hexagonal Ni$_{3}$GaBi in P$\bar{6}$m2 was studied in AM05, where its density of states N(E) averaged over approximately E$_{F}$ ± 0.2 eV equals 0.642 states/eV per atom.
Within EAM (force field), monoclinic FePt$_{3}$Ni$_{2}$ in P2/m (remark: without LO-TO splitting) is found to have a top zone-centre optical mode of 243 cm-1.
Within PET-MAD-S 1.6 (machine-learned potential), Pb2SnTiO6 in Fm-3m is found to have a volume of 12.9 Å³ per atom.
Within GGA-PBE, tetragonal Sr$_{2}$TiRuO$_{6}$ in I4/m (under biaxial strain of +1% in the (001) plane) is found to have a volume of 12.5 Å³ per atom.
rhombohedral NaLuS$_{2}$ in R$\bar{3}$m (+1.2% shear deformation between [1$\bar{1}$00] and [11$\bar{2}$0]) was studied in HSE06@PBE, where its calculated minimum vertical band gap equals 4.386 eV.
Within PET-OMat-S (machine-learned potential), tetragonal Mg$_{2}$PbSn$_{2}$S$_{5}$ in I4/mmm (remark: without LO-TO splitting) is found to have a top zone-centre optical mode of 324 cm-1.
Within GGA-PBE, FeCoNi2 in F-43m is found to have a length of lattice vector a of 5.648 Å, a ρ of 8.559 g/cm³ and an average nearest-neighbor distance ⟨d$_{NN}$⟩ of 2.446 Å.
Within LDA, a sheet of ordered GaTe₀.₂₅Se₀.₂₅S₀.₅ (+2% equibiaxial in-plane strain) is found to have an effective mass of electrons of 0.18 m0.
Within LDA, trigonal NbWS$_{3}$Se in P3m1 (under biaxial strain of -1% in the (0001) plane) is found to have a density of states N(E) averaged over approximately E$_{F}$ ± 0.2 eV of 0.463 states/eV per atom.
Within r²SCAN, a sheet of RhO2 is found to have a WF of 7.14 eV.
SnGeC in Imm2 was studied in PET-OMat-S (machine-learned potential), where its volume equals 18.1 Å³ per atom.
Within MACE-MPA-0 (machine-learned potential), rhombohedral Mg$_{3}$ZnSn$_{2}$O$_{8}$ in R$\bar{3}$m is found to have a formation energy from the elements of -2.18 eV/atom.
Within PBE+D3(BJ), Al4Te2SeS in P3m1 is found to have a volume of 26.5 Å³ per atom.
Within GGA-PBE, orthorhombic ordered W$_{0.75}$Mo$_{0.25}$O$_{3}$ in Pmm2 (ε_[010] = +1.6%, uniaxial) is found to have a longest O–neighbour distance in the first coordination sphere of 1.919 Å and a strain averaged over the two transverse directions of -0.617 %.
hexagonal Y$_{2}$ScAlO$_{6}$ in P$\bar{6}$m2 was studied in GGA-PBEsol, where its lowest zone-center optical phonon frequency (negative if imaginary) equals 101.7 cm-1.
NiB in Cmcm was studied in PET-MAD-S 1.6 (machine-learned potential) (remark: without LO-TO splitting), where its top zone-centre optical mode equals 732 cm-1.
Within vdW-DF-cx, monoclinic TaHf$_{3}$Si$_{3}$Ge in Pm is found to have a volume of 16.8 Å³ per atom.
BaSr2Ti3O9 in P-3m1 (+1.5% biaxial strain in the (0001) plane) was studied in r²SCAN (remark: doubtful: the result may have an error that comes from the set-up or the analysis), where its effective mass of electrons equals 0.63 m0.
hexagonal Zr$_{9}$Cr$_{4}$Ni in P6$_{3}$/mmc was studied in GGA-PBE, where its length of lattice vector a equals 8.707 Å and its unit-cell edge length c equals 8.015 Å.
Within SevenNet-0 (machine-learned potential), trigonal ordered ZnSe$_{0.5}$Te$_{0.5}$ in P3m1 is found to have a lowest zone-center optical phonon frequency (negative if imaginary) of 44.05 cm-1.
Within rigid-ion Morse (force field), hexagonal Zn$_{2}$Sn$_{3}$O$_{8}$ in P6$_{3}$mc (under biaxial strain of -1% in the (0001) plane) is found to have a strain energy E$_{s}$ of 2.515 meV atom⁻¹ and a mean in-plane stress (negative in compression) of -3.373 GPa.
Within revPBE, rhombohedral BiAlO$_{3}$ in R3m is found to have a volume of 11.9 Å³ per atom.
rock-salt NbC in Fm$\bar{3}$m (under biaxial strain of +0.8% in the (001) plane) was studied in MEAM (force field), where its strain energy E$_{s}$ equals 2.677 meV atom⁻¹ and its mean in-plane stress (negative in compression) equals 4.446 GPa.
Within r²SCAN+rVV10, monoclinic Ga$_{3}$SeS$_{2}$ in C2/m is found to have a hole effective mass (harmonic mean over directions) of 0.363 m0.